Computed values

| formula | space group | theory | remark | heat of formation [eV per atom] | lab value |
|---|---|---|---|---|---|
| MnPd₄Pt | C2/m, #12 | HSE06 | not the ground state | -0.39 | - |
| Mg₂CdY₃Au₂Ag | Amm2, #38 | LDA | doubtful: it includes the strain energy of another functional's geometry | -0.61 | - |
| Sc₈Te₃Se₅ | Imm2, #44 | AM05 | doubtful: it includes the strain energy of another functional's geometry | -1.47 | - |
| Mg₄Zn₃HgF₈ | R3̄m, #166 | PET-MAD-S 1.6 (machine-learned potential) | - | -2.63 | - |
| β-Sr2SiO4 | P21/c | BLYP | doubtful: it includes the strain energy of another functional's geometry | -3.14 | formation enthalpy -2329 kJ/mol, or -3.448 eV/atom (monoclinic) |
| CdZn₂O₃ | Cc, #9 | GGA-PBEsol | - | -1.30 | - |
| MgCd3Zn2S6 | P31m | HSE06 | - | -0.96 | - |
| Zr3O2 | R-3c | r²SCAN | - | -2.33 | - |
| U₃RuRh₂Sn₃ | P6̄, #174 | LDA | doubtful: it includes the strain energy of another functional's geometry | -0.26 | - |
| Sc6In2O | Fm-3m | GGA-PBEsol | - | -1.02 | - |
| Mg₃TiCoRh₃ | I2₁2₁2₁, #24 | MACE-MPA-0 (machine-learned potential) | - | -0.50 | - |
| GeO₂ | C2/m, #12 | optPBE-vdW | - | -1.75 | GeO2 (phase not stated): formation enthalpy -536.8 kJ/mol, or -1.855 eV/atom (298 K) |
| Ta₃Mo₂Fe | P4/mmm, #123 | HSE06 | doubtful: it includes the strain energy of another functional's geometry | -0.10 | - |
| Pd₃Cu₅ | Cmmm, #65 | PET-OMAD-S (machine-learned potential) | - | -0.10 | - |
| Li₂SOH₂ | Pmn2₁, #31 | SevenNet-l3i5 (machine-learned potential) | doubtful: it relaxed to a cell whose proportions differ from the given one's by over 8% | -1.10 | - |
| PtNi₃ | I4/mmm, #139 | r²SCAN | - | -0.09 | - |
| TaNb3C5 | Cm | LDA | doubtful: it includes the strain energy of another functional's geometry | -0.07 | - |
| LaIr₂Ge | I4₁/amd, #141 | GGA-PBEsol | - | -0.75 | - |
| BaCaGa | P4/nmm | MACE-MPA-0 (machine-learned potential) | - | -0.30 | - |
| FrNa2P | Pmmn | HSE06 | - | -0.28 | - |
| Cs3RbTe2Cl8Br4 | P-4m2 | r²SCAN+SOC | - | -1.46 | - |
| Ga₃PAsSb | Cm, #8 | MS0 | doubtful: it includes the strain energy of another functional's geometry | -0.25 | - |
| Pt₅PdCu₄ | P4/mmm, #123 | optB88-vdW | doubtful: it includes the strain energy of another functional's geometry | -0.09 | - |
| K₂BF₆ | Cm, #8 | r²SCAN | - | -2.74 | - |